We ran r2SCAN meta-GGA on Al1 Ge8 Y4 [Pmm2, No. 25] and found that its electrons per atom (filled shells, Y 4d) is 2.2, its band centre from the Fermi level (filled shells, Y 4d) is -2.73 eV, its electrons per atom (filled shells, Al 3p) is 2.0, its band centre from the Fermi level (filled shells, Al 3p) is -5.71 eV, its electrons per atom (filled shells, Ge 4s) is 1.4 and its band centre from the Fermi level (filled shells, Ge 4s) is -8.45 eV.
We ran r2SCAN meta-GGA on Sc2TaPd9 [P4/mmm] and found that its electrons per atom (filled shells, Sc 3d) is 1.7, its band centre from the Fermi level (filled shells, Sc 3d) is -2.66 eV, its electrons per atom (filled shells, Ta 5d) is 3.6, its band centre from the Fermi level (filled shells, Ta 5d) is -3.53 eV, its electrons per atom (filled shells, Pd 4d) is 9.3 and its band centre from the Fermi level (filled shells, Pd 4d) is -3.12 eV.
We ran r²SCAN+rVV10 on Nd1 Se3 Yb1 [Cmcm, No. 63] and found that its electrons per atom (filled shells, Nd 5d) is 1.8, its electrons per atom (filled shells, Yb 5d) is 1.9, its electrons per atom (filled shells, Yb 4f) is 13.4, its band centre from the Fermi level (filled shells, Yb 4f) is -1.41 eV, its electrons per atom (filled shells, Se 4p) is 4.6 and its band centre from the Fermi level (filled shells, Se 4p) is -1.99 eV.
When MnSc2CrO6 [P21/c] is calculated with r²SCAN+U, the electrons per atom (filled shells, O 2p) is 5.0 and the band centre from the valence band top (filled shells, O 2p) is -3.47 eV.
When Cl6 Pd1 Pu1 [C2/m, No. 12] is calculated with r²SCAN+rVV10, the electrons per atom (filled shells, Pd 4d) is 8.7, the band centre from the valence band top (filled shells, Pd 4d) is -2.07 eV, the electrons per atom (filled shells, Pu 6d) is 2.1, the electrons per atom (filled shells, Pu 5f) is 5.0, the band centre from the valence band top (filled shells, Pu 5f) is -1.33 eV and the electrons per atom (filled shells, Cl 3p) is 5.2.
We ran r²SCAN+rVV10 on C7H7BF3KO [Pca2_1, No. 29] and found that its electrons per atom (filled shells, K 3p) is 6.0, its band centre from the valence band top (filled shells, K 3p) is -12.19 eV, its electrons per atom (filled shells, H 1s) is 0.7, its band centre from the valence band top (filled shells, H 1s) is -5.28 eV, its electrons per atom (filled shells, B 2p) is 1.0 and its band centre from the valence band top (filled shells, B 2p) is -6.25 eV.
We ran r²SCAN+rVV10 on Eu2TeI2 [R-3m] and found that its electrons per atom (filled shells, Eu 5d) is 1.3, its electrons per atom (filled shells, Eu 4f) is 7.0, its band centre from the valence band top (filled shells, Eu 4f) is -0.22 eV, its electrons per atom (filled shells, Te 5s) is 1.6, its band centre from the valence band top (filled shells, Te 5s) is -11.68 eV and its electrons per atom (filled shells, Te 5p) is 4.6.
We ran r²SCAN+rVV10 on C15H10Cl2N2O2 [P-1] and found that its electrons per atom (filled shells, C 2p) is 2.7, its band centre from the valence band top (filled shells, C 2p) is -5.17 eV, its electrons per atom (filled shells, H 1s) is 0.7, its band centre from the valence band top (filled shells, H 1s) is -6.27 eV, its electrons per atom (filled shells, O 2p) is 4.6 and its band centre from the valence band top (filled shells, O 2p) is -3.59 eV.
We ran r2SCAN meta-GGA on LiBaAgGeS4 [I-4] and found that its electrons per atom (filled shells, Ge 4p) is 2.2, its electrons per atom (filled shells, S 3p) is 5.0 and its band centre from the valence band top (filled shells, S 3p) is -2.71 eV.
When Ca2 Cu1 Ge3 [P6/mmm, No. 191] is calculated with r2SCAN meta-GGA, the electrons per atom (filled shells, Cu 3d) is 9.8, the band centre from the Fermi level (filled shells, Cu 3d) is -3.59 eV, the electrons per atom (filled shells, Ge 4s) is 1.5, the band centre from the Fermi level (filled shells, Ge 4s) is -9.11 eV, the electrons per atom (filled shells, Ge 4p) is 3.5 and the band centre from the Fermi level (filled shells, Ge 4p) is -3.05 eV.
When In1 Pt6 Y1 [P4/mmm, No. 123] is calculated with r2SCAN meta-GGA, the electrons per atom (filled shells, In 5p) is 2.0 and the band centre from the Fermi level (filled shells, In 5p) is -4.74 eV.
When Au5 Cu4 Ta1 [P4/mmm, No. 123] is calculated with r2SCAN meta-GGA, the electrons per atom (filled shells, Ta 5d) is 4.1, the band centre from the Fermi level (filled shells, Ta 5d) is -2.54 eV, the electrons per atom (filled shells, Cu 3d) is 9.8, the band centre from the Fermi level (filled shells, Cu 3d) is -2.53 eV, the electrons per atom (filled shells, Au 5d) is 9.7 and the band centre from the Fermi level (filled shells, Au 5d) is -5.00 eV.
We ran r2SCAN meta-GGA on Co6 Ge2 P1 [P-62m, No. 189] and found that its electrons per atom (filled shells, Co 3d) is 7.9, its band centre from the Fermi level (filled shells, Co 3d) is -2.30 eV, its electrons per atom (filled shells, Ge 4s) is 1.4, its band centre from the Fermi level (filled shells, Ge 4s) is -10.04 eV, its electrons per atom (filled shells, Ge 4p) is 3.2 and its band centre from the Fermi level (filled shells, Ge 4p) is -4.50 eV.
We ran r2SCAN meta-GGA on NASICON-type TlTi2(PO4)3 and found that its electrons per atom (filled shells, P 3p) is 1.0, its band centre from the valence band top (filled shells, P 3p) is -5.35 eV, its electrons per atom (filled shells, O 2p) is 5.0 and its band centre from the valence band top (filled shells, O 2p) is -3.01 eV.
We ran r2SCAN meta-GGA on Zr6Au5In [Immm] and found that its electrons per atom (filled shells, In 5p) is 2.6 and its band centre from the Fermi level (filled shells, In 5p) is -2.72 eV.
When Cu1 V1 Zn6 [Amm2, No. 38] is calculated with r2SCAN meta-GGA, the electrons per atom (filled shells, V 3d) is 4.4, the band centre from the Fermi level (filled shells, V 3d) is -1.41 eV, the electrons per atom (filled shells, Cu 3d) is 9.8, the band centre from the Fermi level (filled shells, Cu 3d) is -3.28 eV, the electrons per atom (filled shells, Zn 3d) is 10 and the band centre from the Fermi level (filled shells, Zn 3d) is -7.75 eV.
We ran r2SCAN meta-GGA on PdSe2 [C2/c] and found that its electrons per atom (filled shells, Pd 4d) is 9.0, its band centre from the valence band top (filled shells, Pd 4d) is -2.87 eV, its electrons per atom (filled shells, Se 4p) is 4.2 and its band centre from the valence band top (filled shells, Se 4p) is -3.59 eV.
When HoAgSe2 [P212121] is calculated with r2SCAN meta-GGA, the electrons per atom (filled shells, Ag 4d) is 9.8, the band centre from the valence band top (filled shells, Ag 4d) is -3.59 eV, the electrons per atom (filled shells, Ho 5d) is 1.8, the electrons per atom (filled shells, Se 4p) is 4.8 and the band centre from the valence band top (filled shells, Se 4p) is -2.71 eV.
We ran r2SCAN meta-GGA on Ge2 Rh2 Tm1 [I4/mmm, No. 139] and found that its electrons per atom (filled shells, Ge 4p) is 2.8 and its band centre from the Fermi level (filled shells, Ge 4p) is -4.14 eV.
When Au4 La2 Zn5 [Fmmm, No. 69] is calculated with r2SCAN meta-GGA, the electrons per atom (filled shells, Zn 3d) is 10 and the band centre from the Fermi level (filled shells, Zn 3d) is -7.56 eV.
When Pt5 Ti6 Zn1 [C2/m, No. 12] is calculated with r2SCAN meta-GGA, the electrons per atom (filled shells, Ti 3d) is 2.9, the band centre from the Fermi level (filled shells, Ti 3d) is -2.00 eV, the electrons per atom (filled shells, Pt 5d) is 8.9, the band centre from the Fermi level (filled shells, Pt 5d) is -4.16 eV, the electrons per atom (filled shells, Zn 3d) is 9.9 and the band centre from the Fermi level (filled shells, Zn 3d) is -7.38 eV.
When Pd1 Sc2 [Pnma, No. 62] is calculated with r2SCAN meta-GGA, the electrons per atom (filled shells, Sc 3d) is 1.8, the band centre from the Fermi level (filled shells, Sc 3d) is -1.51 eV, the electrons per atom (filled shells, Pd 4d) is 9.2 and the band centre from the Fermi level (filled shells, Pd 4d) is -3.71 eV.
When Hf2TiNi3PdAs4 [Pm] is calculated with r2SCAN meta-GGA, the electrons per atom (filled shells, Pd 4d) is 9.2, the band centre from the Fermi level (filled shells, Pd 4d) is -3.94 eV, the electrons per atom (filled shells, As 4s) is 1.5, the band centre from the Fermi level (filled shells, As 4s) is -12.41 eV, the electrons per atom (filled shells, As 4p) is 3.8 and the band centre from the Fermi level (filled shells, As 4p) is -4.54 eV.
We ran r2SCAN meta-GGA on F6 Hf1 Li1 Na1 [P-31c, No. 163] and found that its electrons per atom (filled shells, Hf 5d) is 1.4, its band centre from the valence band top (filled shells, Hf 5d) is -2.12 eV, its electrons per atom (filled shells, F 2p) is 5.6 and its band centre from the valence band top (filled shells, F 2p) is -1.04 eV.
We ran r2SCAN meta-GGA on P1 Y6 Zn23 [Fm-3m, No. 225] and found that its electrons per atom (filled shells, Y 4d) is 2.9, its band centre from the Fermi level (filled shells, Y 4d) is -2.24 eV, its electrons per atom (filled shells, Zn 3d) is 10, its band centre from the Fermi level (filled shells, Zn 3d) is -7.61 eV, its electrons per atom (filled shells, P 3p) is 3.9 and its band centre from the Fermi level (filled shells, P 3p) is -3.06 eV.
We ran r2SCAN meta-GGA on Ge1 Mg2 Rh4 Sn1 [P4/mmm, No. 123] and found that its electrons per atom (filled shells, Rh 4d) is 8.6, its band centre from the Fermi level (filled shells, Rh 4d) is -3.05 eV, its electrons per atom (filled shells, Sn 5s) is 1.3, its band centre from the Fermi level (filled shells, Sn 5s) is -9.18 eV, its electrons per atom (filled shells, Sn 5p) is 2.9 and its band centre from the Fermi level (filled shells, Sn 5p) is -4.67 eV.
We ran r2SCAN meta-GGA on Hf1 N1 Zr2 [Immm, No. 71] and found that its electrons per atom (filled shells, Hf 5d) is 2.7, its band centre from the Fermi level (filled shells, Hf 5d) is -2.02 eV, its electrons per atom (filled shells, Zr 4d) is 2.9, its band centre from the Fermi level (filled shells, Zr 4d) is -1.77 eV, its electrons per atom (filled shells, N 2p) is 4.1 and its band centre from the Fermi level (filled shells, N 2p) is -5.11 eV.
We ran r2SCAN meta-GGA on LaOs2 [P63/mmc] and found that its electrons per atom (filled shells, La 5d) is 2.4, its band centre from the Fermi level (filled shells, La 5d) is -2.82 eV, its electrons per atom (filled shells, La 4f) is 0.3, its band centre from the Fermi level (filled shells, La 4f) is -1.75 eV, its electrons per atom (filled shells, Os 5d) is 6.9 and its band centre from the Fermi level (filled shells, Os 5d) is -2.63 eV.
When Ba1 In3 [P6_3/mmc, No. 194] is calculated with r2SCAN meta-GGA, the electrons per atom (filled shells, Ba 5p) is 5.9, the band centre from the Fermi level (filled shells, Ba 5p) is -13.70 eV, the electrons per atom (filled shells, In 5s) is 1.3, the band centre from the Fermi level (filled shells, In 5s) is -4.71 eV, the electrons per atom (filled shells, In 5p) is 2.1 and the band centre from the Fermi level (filled shells, In 5p) is -2.32 eV.
We ran r²SCAN+rVV10 on Ba2 S4 Si1 [P2_1/c, No. 14] and found that its electrons per atom (filled shells, Ba 5p) is 6.0, its band centre from the valence band top (filled shells, Ba 5p) is -11.85 eV, its electrons per atom (filled shells, Si 3p) is 2.2, its electrons per atom (filled shells, S 3p) is 5.1 and its band centre from the valence band top (filled shells, S 3p) is -1.66 eV.
When breithauptite (NiSb) [P6_3/mmc, No. 194] is calculated with r2SCAN meta-GGA, the electrons per atom (filled shells, Ni 3d) is 8.9, the band centre from the Fermi level (filled shells, Ni 3d) is -2.30 eV, the electrons per atom (filled shells, Sb 5s) is 1.7, the band centre from the Fermi level (filled shells, Sb 5s) is -10.01 eV, the electrons per atom (filled shells, Sb 5p) is 3.5 and the band centre from the Fermi level (filled shells, Sb 5p) is -4.09 eV.
We ran r2SCAN meta-GGA on B1 Se4 Y5 [I4/m, No. 87] and found that its electrons per atom (filled shells, Y 4d) is 2.0, its electrons per atom (filled shells, B 2p) is 2.7, its band centre from the Fermi level (filled shells, B 2p) is -1.50 eV, its electrons per atom (filled shells, Se 4p) is 4.6 and its band centre from the Fermi level (filled shells, Se 4p) is -4.87 eV.